Simulation summary

| formula | system | functional | remark | result |
|---|---|---|---|---|
| wurtzite AlN co-doped with Mg (16.7% of cation sites) and Hf (16.7% of cation sites) | (0001) epitaxial film, +2% biaxial strain, alloy modeled by one Al32Mg8Hf8N48 SQS, polarization reversal of 48 formula units along the lowest path found without constraints | HSE06 on r2SCAN+rVV10 geometries | not checked against measurements | switching barrier E_b 51.8 meV per formula unit |
| o-ZrO2 (Pca2₁, polar) with 1.56% of O sites vacant and uncompensated | (001) thin film, ε_biaxial = +2%, Zr32O63 supercell, coherent switching via Pbcm with oxygen passing through the cation layers | PBEsol | not checked against measurements | switching barrier E_b 124.4 meV per formula unit; ΔE(reversed − initial), same dopant site occupancy 0.0 meV per formula unit; ½ΔP on switching, c-axis component 67.8 μC cm⁻² |
| polar orthorhombic (Pca21) HfO2 with Sc on 6.25% of the cation sites and Mo on 3.12% of the cation sites | zero stress, single Hf29Sc2MoO64 SQS, homogeneous polarization switching via Pbcm, O ions crossing the cation planes | r2SCAN+rVV10 | not checked against measurements | switching barrier E_b 161.4 meV per formula unit; ΔE(reversed − initial), same dopant site occupancy 1.9 meV per formula unit; ½ΔP on switching, c-axis component 68.4 μC cm⁻² |
| wurtzite AlN co-doped with Ga (8.33% of cation sites) and La (8.33% of cation sites) | fully relaxed, one Al40Ga4La4N48 SQS, lowest unconstrained polarization switching pathway found for 48 f.u. | PBEsol | not checked against measurements | switching barrier E_b 65.9 meV per formula unit |
| polar orthorhombic (Pca21) ZrO2 with Sr on 6.25% of the cation sites and compensating vacancies on 3.12% of the O sites | (001) film at -2% biaxial strain, one quasi-random Zr30Sr2O62 cell, lowest unconstrained path found for polarization reversal in 32 formula units | HSE06 on r2SCAN+rVV10 geometries | not checked against measurements; the path passes a structure below both polar states | switching barrier E_b 13.6 meV per formula unit |
| Hf0.5Zr0.5O2 in the polar orthorhombic (Pca2₁) phase with anion-site N (3.12%) and compensating vacancies on 1.56% of the O sites | (111)-oriented film at 0% epitaxial strain, biaxial, one Hf16Zr16O61N2 special quasirandom structure, uniform switching in which polar layers become spacers and vice versa | r2SCAN+rVV10 | not checked against measurements | switching barrier E_b 64.1 meV per formula unit; ΔE(reversed − initial), same dopant site occupancy 34.1 meV per formula unit; ½ΔP on switching, c-axis component 51.3 μC cm⁻²; out-of-plane P_s 29.9 μC cm⁻² |
| polar orthorhombic (Pca21) HfO2 with Gd on 12.5% of the cation sites and F on 6.25% of the anion sites | stress-free, one quasi-random Hf28Gd4O60F4 cell, uniform polarization reversal through the tetragonal structure | r²SCAN | not checked against measurements | switching barrier E_b 83.9 meV per formula unit; ΔE(reversed − initial), same dopant site occupancy 29.9 meV per formula unit; ½ΔP on switching, c-axis component 46.2 μC cm⁻² |
| polar orthorhombic (Pca21) ZrO2 with Sc on 12.5% of the cation sites and W on 6.25% of the cation sites | all stresses relaxed to zero, one SQS model Zr26Sc4W2O64, homogeneous (not domain-wall) switching with polar and spacer layers swapped | r2SCAN+rVV10 | not checked against measurements; another path to the same state is lower | switching barrier E_b 66.3 meV per formula unit |
| Hf0.5Zr0.5O2:Ti (Pca2₁, Ti on 12.5% of cation sites) | (001) epitaxial film, +2% biaxial strain, alloy modeled by one Hf14Zr14Ti4O64 SQS, polarization reversal of 32 formula units along the lowest path found without constraints | r2SCAN+rVV10 | not checked against measurements; the path passes a structure below both polar states; its saddle is one of uniform reversal | switching barrier E_b 0.8 meV per formula unit |
| o-ZrO2 (Pca2₁, polar) with 3.12% of O sites vacant and uncompensated | (001) thin film, ε_biaxial = 0%, Zr32O62 supercell, coherent switching via Pbcm with oxygen passing through the cation layers | HSE06 on r2SCAN+rVV10 geometries | not checked against measurements | switching barrier E_b 147.9 meV per formula unit |
| cation–anion codoped Pca2₁ HfO2 (Y on 3.12% of cation sites, H on 1.56% of anion sites) | 0 GPa, one Hf31YO63H quasirandom supercell, spatially uniform +P to −P switching, tetragonal pathway | HSE06 on r2SCAN+rVV10 geometries | not checked against measurements | switching barrier E_b 73.7 meV per formula unit |
| polar orthorhombic (Pca21) HfO2 with Y on 6.25% of the cation sites and compensating vacancies on 1.56% of the O sites | (111) film at +1% biaxial strain, one quasi-random Hf30Y2O63 cell, uniform polarization reversal with oxygen crossing the cation planes, through Pbcm | r²SCAN | not checked against measurements | switching barrier E_b 180.8 meV per formula unit; ΔE(reversed − initial), same dopant site occupancy 0.3 meV per formula unit; ½ΔP on switching, c-axis component 69.8 μC cm⁻² |
| wurtzite-type ZnO with cadmium substituted on 8.33% of the cation sites | (0001) thin film, in-plane biaxial strain +2%, one Zn44Cd4O48 quasirandom supercell, homogeneous ferroelectric switching along the path through the planar h-BN-like configuration | r2SCAN+rVV10 | not checked against measurements | switching barrier E_b 146.6 meV per formula unit; ΔE(reversed − initial), same dopant site occupancy 0.0 meV per formula unit; ½ΔP on switching, c-axis component 74.2 μC cm⁻² |
| polar orthorhombic Hf0.25Zr0.75O2 (space group 29) with cation-site Mg at 3.12% and compensating O vacancies on 1.56% of the O sublattice | fully relaxed, one Zr24Hf7MgO63 SQS, lowest unconstrained polarization switching pathway found for 32 f.u. | HSE06 on r2SCAN+rVV10 geometries | not checked against measurements; its saddle is one of uniform reversal | switching barrier E_b 35.0 meV per formula unit |
| polar orthorhombic (Pca21) ZrO2 with Al on 6.25% of the cation sites and Ta on 6.25% of the cation sites | (001)-oriented film at -2% epitaxial strain, biaxial, one Zr28Al2Ta2O64 special quasirandom structure, uniform switching in which polar layers become spacers and vice versa | PBEsol | not checked against measurements | switching barrier E_b 42.6 meV per formula unit; ΔE(reversed − initial), same dopant site occupancy 8.9 meV per formula unit; ½ΔP on switching, c-axis component 56.1 μC cm⁻² |
| wurtzite AlN co-doped with Zn (8.33% of cation sites) and Sn (8.33% of cation sites) | zero stress, single Al40Zn4Sn4N48 SQS, homogeneous polarization switching via the nonpolar h-BN-like phase | PBEsol | not checked against measurements | switching barrier E_b 230.3 meV per formula unit; ΔE(reversed − initial), same dopant site occupancy 2.8 meV per formula unit; ½ΔP on switching, c-axis component 130.7 μC cm⁻² |
| wurtzite-type AlN with iron substituted on 4.17% of the cation sites | zero stress, single Al46Fe2N48 SQS, homogeneous polarization switching via the nonpolar h-BN-like phase | r²SCAN | not checked against measurements | switching barrier E_b 230.2 meV per formula unit; ΔE(reversed − initial), same dopant site occupancy 0.0 meV per formula unit; ½ΔP on switching, c-axis component 134.4 μC cm⁻² |
| wurtzite AlN in which Mg replaces 18.8% of the cations and 6.25% of the N sites are left vacant for charge compensation | zero stress, single Al39Mg9N45 SQS, homogeneous polarization switching via the nonpolar h-BN-like phase | PBEsol | not checked against measurements | switching barrier E_b 81.9 meV per formula unit; ΔE(reversed − initial), same dopant site occupancy 10.4 meV per formula unit |
| Ca-doped polar orthorhombic (Pca2_1) HfO2 with Ca on 3.12% of cation sites, compensating vacancies on 1.56% and uncompensated vacancies on 3.12% of the O sites | all stresses relaxed to zero, one SQS model Hf31CaO61, homogeneous (not domain-wall) switching with polar and spacer layers swapped | r2SCAN+rVV10 | not checked against measurements | switching barrier E_b 69.6 meV per formula unit; ΔE(reversed − initial), same dopant site occupancy 32.8 meV per formula unit; ½ΔP on switching, c-axis component 50.5 μC cm⁻² |
| polar orthorhombic (Pca21) Hf0.5Zr0.5O2 with Sr on 3.12% of the cation sites and Ta on 6.25% of the cation sites | stress-free, one quasi-random Zr15Hf14Ta2SrO64 cell, uniform polarization reversal with the polar and spacer layers swapping roles | LDA | not checked against measurements | switching barrier E_b 53.5 meV per formula unit; ΔE(reversed − initial), same dopant site occupancy 0.8 meV per formula unit; ½ΔP on switching, c-axis component 56.7 μC cm⁻² |
| polar orthorhombic Hf0.5Zr0.5O2 (space group 29) with cation-site Be at 3.12% and compensating O vacancies on 1.56% of the O sublattice | (001) epitaxial film, +2% biaxial strain, alloy modeled by one Zr16Hf15BeO63 SQS, polarization reversal of 32 formula units along the lowest path found without constraints | HSE06 on r2SCAN+rVV10 geometries | not checked against measurements; the path passes a structure below both polar states | switching barrier E_b 8.9 meV per formula unit |
| polar orthorhombic (Pca21) HfO2 with Sr on 3.12% of the cation sites and Mo on 3.12% of the cation sites | zero stress, single Hf30SrMoO64 SQS, homogeneous polarization switching via Pbcm, O ions crossing the cation planes | r²SCAN | not checked against measurements | switching barrier E_b 167.8 meV per formula unit; ΔE(reversed − initial), same dopant site occupancy 1.9 meV per formula unit; ½ΔP on switching, c-axis component 70.3 μC cm⁻² |
| wurtzite Zn0.67Mg0.33O:Al with 12.5% cation-site substitution and 6.25% of cation sites vacant for charge compensation | zero stress, single Zn23Mg16Al6O48 SQS, homogeneous polarization switching via the nonpolar h-BN-like phase | r²SCAN | not checked against measurements | switching barrier E_b 30.6 meV per formula unit; ΔE(reversed − initial), same dopant site occupancy -1.7 meV per formula unit |
| noncentrosymmetric orthorhombic Pca2₁ polymorph of Hf0.5Zr0.5O2 | +3% biaxially strained (011) film, disorder represented by a single Hf16Zr16O64 SQS, concerted polarization flip via Pbcm as the oxygens pass between cations from one side of their plane to the other | LDA | not checked against measurements | switching barrier E_b 140.1 meV per formula unit; ½ΔP on switching, c-axis component 70.7 μC cm⁻² |